First-principles data

## amorphous InGaZnO$_4$, In atom (bonded to 5 O; 3.97 Å from the defect) at an O vacancy holding one H (charge -1; as H on metal; the missing O was bonded to 1 In, 1 Ga and 1 Zn; nearest metals In at 1.9 Å, Ga at 2.1 Å, Zn at 2.1 Å, Ga at 2.8 Å and Ga at 3.2 Å)
LAK on r2SCAN geometries results
remark: such values missed their lab check, which had only other elements; a learned potential made the glass; it may ionize in a larger cell; metals trap two of the electrons, and in HSE06 such forms are almost never as stable as charge +1
¹¹⁵In NMR quadrupolar coupling parameter C_Q: 267 MHz